Calculated properties

When Na2Po5 in C2/m is calculated with r2SCAN+rVV10, the electric field gradient V_zz at Na is 0.44 ×10²¹ V/m², the sodium electric field gradient (EFG) asymmetry parameter is 0.35, the magnitude of the Na quadrupole coupling constant is 1.12 MHz and the max. NQR freq. (Na) is 0.569 MHz.
We ran r2SCAN+U+rVV10 on MnOAt2 in C2/m and found that its electric field gradient V_zz at Mn is -14.4 ×10²¹ V/m², its manganese electric field gradient (EFG) asymmetry parameter is 0.16, its magnitude of the Mn quadrupole coupling constant is 115 MHz, its max. NQR freq. (Mn) is 34.4 MHz, its electric field gradient V_zz at O is -7.15 ×10²¹ V/m² and its oxygen electric field gradient (EFG) asymmetry parameter is 0.36.
When Ra2MnZn2As2O2 in I4/mmm is calculated with r2SCAN, the electric field gradient V_zz at Zn is -0.48 ×10²¹ V/m², the zinc electric field gradient (EFG) asymmetry parameter is 0.00, the magnitude of the Zn quadrupole coupling constant is 1.42 MHz, the max. NQR freq. (Zn) is 0.427 MHz, the electric field gradient V_zz at As is 0.64 ×10²¹ V/m² and the arsenic electric field gradient (EFG) asymmetry parameter is 0.00.
When Ba2RhN2 in I4/mmm is calculated with r2SCAN, the electric field gradient V_zz at Ba is 7.56 ×10²¹ V/m², the barium electric field gradient (EFG) asymmetry parameter is 0.02, the magnitude of the Ba quadrupole coupling constant is 43.2 MHz, the max. NQR freq. (Ba) is 21.6 MHz, the electric field gradient V_zz at Rh is -20.0 ×10²¹ V/m² and the rhodium electric field gradient (EFG) asymmetry parameter is 0.24.
When MgZr₃As₄ in Cmmm is calculated with r2SCAN, the electric field gradient V_zz at Mg is 0.25 ×10²¹ V/m², the magnesium electric field gradient (EFG) asymmetry parameter is 0.80, the magnitude of the Mg quadrupole coupling constant is 1.19 MHz and the max. NQR freq. (Mg) is 0.325 MHz.
When Co3FeS8 in R-3 is calculated with r2SCAN, the electric field gradient V_zz at Co is -2.14 ×10²¹ V/m², the cobalt electric field gradient (EFG) asymmetry parameter is 0.15, the magnitude of the Co quadrupole coupling constant is 21.7 MHz, the max. NQR freq. (Co) is 4.64 MHz, the electric field gradient V_zz at Fe is -1.84 ×10²¹ V/m² and the iron electric field gradient (EFG) asymmetry parameter is 0.00.
When GeTeCl₂ in Pnna is calculated with r2SCAN+rVV10, the electric field gradient V_zz at Cl is 23.9 ×10²¹ V/m², the chlorine electric field gradient (EFG) asymmetry parameter is 0.09, the magnitude of the Cl quadrupole coupling constant is 47.2 MHz and the max. NQR freq. (Cl) is 23.6 MHz.
We ran r2SCAN on TaCo₄Al₅ in P4/mmm and found that its electric field gradient V_zz at Ta is 16.8 ×10²¹ V/m², its tantalum electric field gradient (EFG) asymmetry parameter is 0.04, its magnitude of the Ta quadrupole coupling constant is 1285 MHz and its max. NQR freq. (Ta) is 275 MHz.
We ran r2SCAN on Sc₄MgPdAl₂ in R3̄m and found that its electric field gradient V_zz at Mg is -0.49 ×10²¹ V/m², its magnesium electric field gradient (EFG) asymmetry parameter is 0.00, its magnitude of the Mg quadrupole coupling constant is 2.34 MHz, its max. NQR freq. (Mg) is 0.703 MHz, its electric field gradient V_zz at Pd is 4.92 ×10²¹ V/m² and its palladium electric field gradient (EFG) asymmetry parameter is 0.00.
When CaNi2Al3 in P6/mmm is calculated with r2SCAN, the electric field gradient V_zz at Ca is 2.57 ×10²¹ V/m², the calcium electric field gradient (EFG) asymmetry parameter is 0.00, the magnitude of the Ca quadrupole coupling constant is 2.53 MHz, the max. NQR freq. (Ca) is 0.542 MHz, the electric field gradient V_zz at Ni is 2.18 ×10²¹ V/m² and the nickel electric field gradient (EFG) asymmetry parameter is 0.00.
We ran r2SCAN on MoSi2-type Zr₂Cu and found that its electric field gradient V_zz at Zr is -0.79 ×10²¹ V/m², its zirconium electric field gradient (EFG) asymmetry parameter is 0.00, its magnitude of the Zr quadrupole coupling constant is 3.35 MHz, its max. NQR freq. (Zr) is 1.01 MHz, its electric field gradient V_zz at Cu is -3.19 ×10²¹ V/m² and its copper electric field gradient (EFG) asymmetry parameter is 0.00.
We ran r2SCAN on Ca₃MgPa₂N₆ in C2/m and found that its electric field gradient V_zz at Mg is -0.87 ×10²¹ V/m², its magnesium electric field gradient (EFG) asymmetry parameter is 0.37, its magnitude of the Mg quadrupole coupling constant is 4.19 MHz, its max. NQR freq. (Mg) is 1.23 MHz, its electric field gradient V_zz at Pa is 33.1 ×10²¹ V/m² and its protactinium electric field gradient (EFG) asymmetry parameter is 0.35.
We ran r2SCAN+rVV10 on FeTaTe₄ in C2/m and found that its electric field gradient V_zz at Fe is -8.85 ×10²¹ V/m², its iron electric field gradient (EFG) asymmetry parameter is 0.03, its electric field gradient V_zz at Ta is -13.2 ×10²¹ V/m², its tantalum electric field gradient (EFG) asymmetry parameter is 0.62, its magnitude of the Ta quadrupole coupling constant is 1010 MHz and its max. NQR freq. (Ta) is 208 MHz.
We ran r2SCAN on SrZr₂F₁₁ in Ibam and found that its electric field gradient V_zz at Sr is 2.68 ×10²¹ V/m², its strontium electric field gradient (EFG) asymmetry parameter is 0.03, its magnitude of the Sr quadrupole coupling constant is 19.8 MHz, its max. NQR freq. (Sr) is 3.29 MHz, its electric field gradient V_zz at Zr is 8.79 ×10²¹ V/m² and its zirconium electric field gradient (EFG) asymmetry parameter is 0.92.
When KCuPuBr₆ in C2/c is calculated with r2SCAN+U+rVV10, the electric field gradient V_zz at K is -0.51 ×10²¹ V/m², the potassium electric field gradient (EFG) asymmetry parameter is 0.95, the magnitude of the K quadrupole coupling constant is 0.746 MHz, the max. NQR freq. (K) is 0.425 MHz, the electric field gradient V_zz at Cu is 3.96 ×10²¹ V/m² and the copper electric field gradient (EFG) asymmetry parameter is 0.21.
When HoMoO₄Cl in C2/m is calculated with r2SCAN, the electric field gradient V_zz at Mo is 7.84 ×10²¹ V/m², the molybdenum electric field gradient (EFG) asymmetry parameter is 0.11, the magnitude of the Mo quadrupole coupling constant is 4.17 MHz, the max. NQR freq. (Mo) is 1.25 MHz, the electric field gradient V_zz at Cl is 4.03 ×10²¹ V/m² and the chlorine electric field gradient (EFG) asymmetry parameter is 0.45.